| formula | symmetry | method | result | observed |
|---|---|---|---|---|
| MnRh5Al2 | P4/mmm | r2SCAN | density 9.49 g/cm³; energy above competing phases 111 meV/atom; cohesive energy 5.32 eV/atom; states at Fermi level 0.81 per eV per atom | - |
| ScCu2Si2 | I4/mmm | LDA | density 5.48 g/cm³; energy above competing phases -39 meV/atom; states at Fermi level 0.22 per eV per atom | - |
| NiZrTe2 | P3m1 | r2SCAN | density 7.09 g/cm³; energy above competing phases 86 meV/atom; cohesive energy 4.45 eV/atom | - |
| ScHf2N2 | Immm | r2SCAN | density 10.17 g/cm³; energy above competing phases 128 meV/atom; cohesive energy 6.86 eV/atom; states at Fermi level 0.46 per eV per atom | - |
| LiMgMnIn12Ga2As16 | Fmm2 | r2SCAN+rVV10 | density 5.35 g/cm³; energy above competing phases 45 meV/atom; cohesive energy 3.22 eV/atom; states at Fermi level 0.10 per eV per atom | - |
| MnP-type WP | Pnma | r2SCAN | density 12.27 g/cm³; cohesive energy 6.07 eV/atom; states at Fermi level 0.37 per eV per atom | density = 12.06 g/cm³ (MnP type, direct density measurement) |
| CdInO2 | R-3m | r2SCAN | density 6.92 g/cm³; cohesive energy 3.57 eV/atom; states at Fermi level 0.301 per eV per atom | - |
| CaPbW2O8 | I-4 | r2SCAN | density 7.31 g/cm³; energy above competing phases 12 meV/atom; cohesive energy 6.10 eV/atom | - |
| Sr3IrO6 | Pa-3 | r2SCAN+rVV10 | density 6.08 g/cm³; energy above competing phases 101 meV/atom; cohesive energy 5.31 eV/atom | - |
| Sc2Hf5NbN8 | P63/mmc | r2SCAN | density 10.82 g/cm³; energy above competing phases 19 meV/atom; cohesive energy 7.22 eV/atom; states at Fermi level 0.19 per eV per atom | - |
| Y12Co35AuB24 | Cmmm | r2SCAN | density 7.60 g/cm³; energy above competing phases 62 meV/atom; cohesive energy 5.48 eV/atom; states at Fermi level 0.24 per eV per atom | - |
| Si7C7H4 | Amm2 | r2SCAN+rVV10 | density 2.66 g/cm³; energy above competing phases 31 meV/atom; cohesive energy 5.65 eV/atom | - |
| CuBe3AlO5 | R3m | r2SCAN | density 4.11 g/cm³; energy above competing phases 7 meV/atom; cohesive energy 6.00 eV/atom | - |
| SbB3O6 | Cc | r2SCAN | density 2.65 g/cm³; energy above competing phases 60 meV/atom; cohesive energy 6.04 eV/atom | - |
| ZrMo3N6 | P6_3/mcm | r2SCAN | density 7.38 g/cm³; energy above competing phases 67 meV/atom; cohesive energy 5.88 eV/atom; states at Fermi level 0.38 per eV per atom | - |
| PKU-5 (Al4B6O15) | - | r2SCAN | density 2.80 g/cm³; energy above competing phases -6 meV/atom; cohesive energy 6.65 eV/atom | - |